Simulation summary

r2SCAN+U with the gap of HSE06, with independent particles predicts that Cr1 O6 Pb3 (Cmc21) has an extinction coefficient κ of the film at a wavelength of 248 nm of 0.81 and a refractive index n of the film at 248 nm of 2.36.
r2SCAN with the gap of HSE06, with independent particles predicts that Ga1 Ge1 N1 Sr2 (P21/m) has an extinction coefficient κ of the film at a wavelength of 248 nm of 1.72 and a refractive index n of the film at 248 nm of 2.05.
r2SCAN+U with the gap of HSE06, with independent particles predicts that CrSbO4 (chromium antimonate) (Cmmm) has an extinction coefficient κ of the film at a wavelength of 248 nm of 0.18 and a refractive index n of the film at 248 nm of 2.48.
r2SCAN+U with the gap of HSE06, with independent particles predicts that Fe1 Mo1 O7 Sr3 (I4mm) has an extinction coefficient κ of the film at a wavelength of 248 nm of 1.08 and a refractive index n of the film at 248 nm of 1.99.
r2SCAN, with independent particles predicts that Bi1 Ca4 Hg3 (I4/mmm) has an extinction coefficient κ of the film at a wavelength of 248 nm of 1.72 and a refractive index n of the film at 248 nm of 1.33.
r2SCAN with the gap of HSE06, with independent particles gives Sr8Sb10O27 (R-3) an extinction coefficient κ of the film at a wavelength of 248 nm of 0.81 and a refractive index n of the film at 248 nm of 2.05.
r2SCAN, with independent particles gives Al4 Co1 Fe1 (P4/mmm) an extinction coefficient κ of the film at a wavelength of 248 nm of 3.13 and a refractive index n of the film at 248 nm of 2.50.
r2SCAN, with independent particles predicts that Fe3 Ga1 Pt4 (Pmmm) has an extinction coefficient κ of the film at a wavelength of 248 nm of 2.17 and a refractive index n of the film at 248 nm of 1.67.
r2SCAN, with independent particles predicts that Li6UPd12 (R-3) has an extinction coefficient κ of the film at a wavelength of 248 nm of 2.27 and a refractive index n of the film at 248 nm of 1.27.
r2SCAN+rVV10, with independent particles gives Bi16 Se3 (R-3m) an extinction coefficient κ of the film at a wavelength of 248 nm of 2.02 and a refractive index n of the film at 248 nm of 0.92.
r2SCAN+U with the gap of HSE06, with independent particles gives Ni1 O6 Te1 Ti1 (P42nm) an extinction coefficient κ of the film at a wavelength of 248 nm of 0.72 and a refractive index n of the film at 248 nm of 2.78.
r2SCAN, with independent particles gives Ga2 Mg7 Pd2 (C2/m) an extinction coefficient κ of the film at a wavelength of 248 nm of 2.20 and a refractive index n of the film at 248 nm of 0.77.
r2SCAN+U with the gap of HSE06, with independent particles gives Mn2 O5 V1 (C2/c) an extinction coefficient κ of the film at a wavelength of 248 nm of 0.96 and a refractive index n of the film at 248 nm of 2.64.
r2SCAN+rVV10, with independent particles gives Mg2 Sn2 Zn3 (R3m) an extinction coefficient κ of the film at a wavelength of 248 nm of 2.64 and a refractive index n of the film at 248 nm of 0.35.
r2SCAN with the gap of HSE06, with independent particles gives Y6RuO12 (R-3) an extinction coefficient κ of the film at a wavelength of 248 nm of 0.13 and a refractive index n of the film at 248 nm of 2.00.
r2SCAN+U with the gap of HSE06, with independent particles predicts that Cu1 Mn1 O4 V1 (Cmcm) has an extinction coefficient κ of the film at a wavelength of 248 nm of 1.05 and a refractive index n of the film at 248 nm of 2.33.
r2SCAN with the gap of HSE06, with independent particles gives Ba3VO6 (Cmc21) an extinction coefficient κ of the film at a wavelength of 248 nm of 0.19 and a refractive index n of the film at 248 nm of 2.27.
r2SCAN, with independent particles predicts that O12 Ti6 V1 (R-3) has an extinction coefficient κ of the film at a wavelength of 248 nm of 0.79 and a refractive index n of the film at 248 nm of 2.81.
r2SCAN, with independent particles gives N4 Y3 Zr1 (Cmmm) an extinction coefficient κ of the film at a wavelength of 248 nm of 0.77 and a refractive index n of the film at 248 nm of 2.43.
r2SCAN, with independent particles gives Pd1 Sb3 Zr2 (P-4m2) an extinction coefficient κ of the film at a wavelength of 248 nm of 2.91 and a refractive index n of the film at 248 nm of 1.86.
r2SCAN+D4, with independent particles gives IrTe2 (iridium ditelluride) (P-3m1) an extinction coefficient κ of the film at a wavelength of 248 nm of 1.90 and a refractive index n of the film at 248 nm of 2.28.
r2SCAN, with independent particles gives Ga1 Pt1 Sr2 (Amm2) an extinction coefficient κ of the film at a wavelength of 248 nm of 1.59 and a refractive index n of the film at 248 nm of 1.43.
r2SCAN with the gap of HSE06, with independent particles gives Cr1 Cu1 S4 Sn1 (Imma) an extinction coefficient κ of the film at a wavelength of 248 nm of 1.41 and a refractive index n of the film at 248 nm of 2.68.
r2SCAN, with independent particles predicts that tau-manganese aluminum (P4/mmm) has an extinction coefficient κ of the film at a wavelength of 248 nm of 2.31 and a refractive index n of the film at 248 nm of 2.21.
r2SCAN+rVV10, with independent particles gives As3 Te2 (R-3m) an extinction coefficient κ of the film at a wavelength of 248 nm of 2.84 and a refractive index n of the film at 248 nm of 1.06.
r2SCAN+rVV10, with independent particles predicts that La3 Sb2 Te1 (Immm) has an extinction coefficient κ of the film at a wavelength of 248 nm of 1.89 and a refractive index n of the film at 248 nm of 2.35.
r2SCAN, with independent particles gives Fe4 Pt1 (I4/m) an extinction coefficient κ of the film at a wavelength of 248 nm of 2.33 and a refractive index n of the film at 248 nm of 1.38.
r2SCAN, with independent particles gives Co1 Sn6 Y2 (Cmmm) an extinction coefficient κ of the film at a wavelength of 248 nm of 2.64 and a refractive index n of the film at 248 nm of 1.55.
r2SCAN+U with the gap of HSE06, with independent particles predicts that B1 Cu2 Ga1 O5 (P21/c) has an extinction coefficient κ of the film at a wavelength of 248 nm of 0.36 and a refractive index n of the film at 248 nm of 2.21.
r2SCAN with the gap of HSE06, with independent particles gives Mn4Ta2O9 (P-3c1) an extinction coefficient κ of the film at a wavelength of 248 nm of 0.78 and a refractive index n of the film at 248 nm of 2.47.
r2SCAN, with independent particles gives Cl12 N1 Sc7 (R-3) an extinction coefficient κ of the film at a wavelength of 248 nm of 0.17 and a refractive index n of the film at 248 nm of 2.15.
r2SCAN, with independent particles predicts that Ga1 O4 Ru1 (Cmmm) has an extinction coefficient κ of the film at a wavelength of 248 nm of 1.09 and a refractive index n of the film at 248 nm of 2.46.